| compound | space group | system | method | calculated VBM–CBM gap [eV] |
|---|---|---|---|---|
| silver tricyanomethanide | Ima2, no. 46 | - | GAM | 3.59 |
| AlB$_4$N$_5$ | R3m, no. 160 | -1% biaxial strain in the (0001) plane | LMBJ | 4.16 |
| NaK2OBr | P4/mmm | - | HSE06 | 2.49 |
| CsRbHBr | R3m | - | DD-PBE0+SOC | 5.82 |